Calculated properties

formula	symmetry	case	method	average nearest-neighbor distance [angstrom]	height difference between the highest and lowest nuclei in the film [angstrom]	shortest nearest-neighbor distance [angstrom]
ZrGeTe4	Cmc21	(110) surface, 11.5 Å film	DFT-PBEsol	2.719	11.25	2.570
(010) SrCl<sub>2</sub> surface	Pnnm	13.3 Å thin film	DFT-PBEsol	2.832	12.21	2.788
(110) LiRh<sub>2</sub>As surface	Fm-3m	10.3 Å thin film	DFT-r2SCAN	2.502	9.744	2.420
(100) WTiO<sub>4</sub> surface	Cmmm	10.0 Å thin film	DFT-PBE	1.919	9.290	1.809